Computed values

Calculations on Al4TiO8 in C2/m with PBEsol yield a formation energy from the elements of -3.07 eV/atom.
With PET-OMat-S (machine-learned potential), we obtain for Ba2PI in R-3m, rhombohedral a formation energy from the elements of -1.50 eV/atom.
Calculations on Ti4Zr in I4/m, tetragonal with BEEF-vdW yield a formation energy from the elements of 0.07 eV/atom.
With PBEsol, we obtain for Ba2ZnO3 in Pnma, orthorhombic a formation energy from the elements of -2.28 eV/atom.
With optB88-vdW, we obtain for Co3CuAl2 in P4mm, tetragonal a formation energy from the elements of -0.25 eV/atom.
Calculations on Rb2Na2HgAs2 in R-3m, rhombohedral with HSE06 yield a formation energy from the elements of -0.43 eV/atom.
With LDA, we obtain for Y2NiAuC in P4/mmm, tetragonal a formation energy from the elements of -0.60 eV/atom.
With HSE06, we obtain for In2Al3AsBi4 in R3m, rhombohedral a formation energy from the elements of -0.07 eV/atom.
Calculations on Rh3Pt in Pm-3m, cubic with TM yield a formation energy from the elements of -0.02 eV/atom.
With rMS-RPBEl, we obtain for D019 MoIr3 a formation energy from the elements of -0.36 eV/atom.
With AM05, we obtain for Sr2ZrTiO6 in C2/m, monoclinic (remark: doubtful: it includes the strain energy of another functional's geometry) a formation energy from the elements of -3.35 eV/atom.
Calculations on In3Al2N3P2 in Cm with HSE06 yield a formation energy from the elements of -0.34 eV/atom.
Calculations on Pt3CdAg in P2/m, monoclinic with PBEsol yield a formation energy from the elements of -0.13 eV/atom.
Calculations on Na3H2F in Immm with PBEsol yield a formation energy from the elements of -1.04 eV/atom.
With PBEsol, we obtain for Ag4ZrTe3S in Cm, monoclinic a formation energy from the elements of -0.35 eV/atom.
Calculations on KBiTi2O6 in P4mm, tetragonal with r²SCAN+D3(BJ)-ATM yield a formation energy from the elements of -2.69 eV/atom.
With MS-PBEl, we obtain for TaNbGaB in Cm a formation energy from the elements of -0.46 eV/atom.
Calculations on WPtAl in P4/nmm, tetragonal with PBEsol yield a formation energy from the elements of -0.34 eV/atom.
With LDA, we obtain for Hf2ZrN in Immm a formation energy from the elements of -1.23 eV/atom.
Calculations on K2YBiS4 in P2/m with HSE06 yield a formation energy from the elements of -1.48 eV/atom.
Calculations on NbCdBr4 in C2/m, monoclinic with rVV10 (remark: doubtful: it relaxed to a cell whose proportions differ from the given one's by over 8%) yield a formation energy from the elements of -0.93 eV/atom.
Calculations on ZrSn2S6 in R-3, rhombohedral with LDA yield a formation energy from the elements of -0.83 eV/atom.
With PBEsol, we obtain for HfTiSb in P4/nmm, tetragonal a formation energy from the elements of -0.57 eV/atom.
With PBEsol, we obtain for LiGaTe2 in R-3m a formation energy from the elements of -0.45 eV/atom.
With MACE-MPA-0 (machine-learned potential), we obtain for Mg3Zn3S2Se2Te2 in C2, monoclinic a formation energy from the elements of -0.91 eV/atom.
Calculations on TaPtNi2 in I4/mmm, tetragonal with PBEsol yield a formation energy from the elements of -0.50 eV/atom.
Calculations on NaSr2AsO in P4/mmm, tetragonal with WC yield a formation energy from the elements of -1.73 eV/atom.
Calculations on Li6PO5Cl in F-43m, cubic with r²SCAN yield a formation energy from the elements of -2.42 eV/atom.
Calculations on double perovskite Ba2YSbO6 in Fm-3m, cubic with r²SCAN+D3(BJ) yield a formation energy from the elements of -3.02 eV/atom.
Calculations on Rb2MnBr4 in I4/mmm, tetragonal with PBEsol (remark: not the ground state) yield a formation energy from the elements of -1.44 eV/atom.
Calculations on AlB5Sb5As in Pm, monoclinic with r²SCAN+D3(BJ) (remark: doubtful: it includes the strain energy of another functional's geometry) yield a formation energy from the elements of 0.24 eV/atom.
With r²SCAN, we obtain for CdZnSe2 in Pmc21, orthorhombic a formation energy from the elements of -0.79 eV/atom.